HSE06 on r²SCAN geometries run on amorphous InGaZnO4 of low density (5.53 g/cm³), O atom (bonded to 3 In and 1 Zn; 3.19 Å from the defect) at an O vacancy holding one H (charge +1; as H on metal; the missing O was bonded to 1 In, 1 Ga and 1 Zn; nearest metals Zn at 1.9 Å, In at 2.1 Å, Ga at 2.7 Å, Zn at 3.4 Å and Zn at 3.4 Å) (remark: such values missed their lab check; a learned potential made the glass; includes a lasting rearrangement of the glass) finished: ¹⁷O quadrupole coupling constant (C_Q) = 1.37 MHz
LAK on r²SCAN geometries run on a-InGaZnO (In:Ga:Zn = 4:1:1), O atom (bonded to 3 In and 1 Zn; 3.51 Å from the defect) at interstitial H (charge +1; as a hydroxyl; nearest metals Zn at 2.2 Å, Zn at 2.3 Å, In at 2.7 Å, In at 2.7 Å and In at 2.8 Å) (remark: such values missed their lab check; a learned potential made the glass; includes a lasting rearrangement of the glass) finished: ¹⁷O quadrupole coupling constant (C_Q) = 2.56 MHz
r2SCAN run on a-InGaZnO (In:Ga:Zn = 3:1:2), O atom (bonded to 2 In and 1 Zn; 3.14 Å from the defect) at an O vacancy holding one H (charge +1; as H on metal; the missing O was bonded to 2 In, 1 Ga and 1 Zn; nearest metals In at 2.0 Å, In at 2.2 Å, Ga at 2.3 Å, Zn at 2.9 Å and Ga at 3.3 Å) (remark: such values missed their lab check; a learned potential made the glass) finished: ¹⁷O quadrupole coupling constant (C_Q) = 4.12 MHz, quadrupolar asymmetry parameter ηQ = 0.77
LAK on r²SCAN geometries run on amorphous In-Zn oxide (In:Zn = 1:1), O atom (bonded to 2 In and 2 Zn; 3.50 Å from the defect) at an O vacancy holding one H (charge +1; as H on metal; the missing O was bonded to 4 In; nearest metals In at 2.1 Å, In at 2.2 Å, In at 2.2 Å, In at 2.4 Å and Zn at 3.5 Å) (remark: such values missed their lab check; a learned potential made the glass) finished: ¹⁷O quadrupole coupling constant (C_Q) = -4.02 MHz
r2SCAN run on a-InGaZnO (In:Ga:Zn = 2:2:1), O atom (bonded to 1 In and 2 Ga at 1.84 to 2.09 Å), quenched, defect-free, sample ID 2 (remark: such values missed their lab check; a learned potential made the glass) finished: ¹⁷O quadrupole coupling constant (C_Q) = 6.11 MHz, quadrupolar asymmetry parameter ηQ = 0.41
LAK on r²SCAN geometries run on a-InGaZnO (In:Ga:Zn = 4:2:3), O atom (bonded to 3 In and 1 Ga; 2.93 Å from the defect) at an O vacancy holding one H (charge +1; as H on metal; the missing O was bonded to 2 In and 1 Ga; nearest metals Ga at 1.6 Å, In at 2.1 Å, In at 2.9 Å, In at 3.1 Å and Ga at 3.2 Å) (remark: such values missed their lab check; a learned potential made the glass) finished: ¹⁷O quadrupole coupling constant (C_Q) = -2.72 MHz
HSE06 on r²SCAN geometries run on a-InGaZnO (In:Ga:Zn = 1:3:2), O atom (bonded to 2 Ga and 1 Zn at 1.90 to 1.98 Å), quenched, defect-free, sample ID 1 (remark: such values missed their lab check; a learned potential made the glass) finished: ¹⁷O quadrupole coupling constant (C_Q) = 4.77 MHz
HSE06 on r²SCAN geometries run on amorphous In-Ga-Zn oxide (In:Ga:Zn = 2:1:1), O atom (bonded to 2 In and 1 Zn at 1.90 to 2.05 Å), defect-free, quenched sample 2 (remark: such values missed their lab check; a learned potential made the glass) finished: ¹⁷O quadrupole coupling constant (C_Q) = 4.41 MHz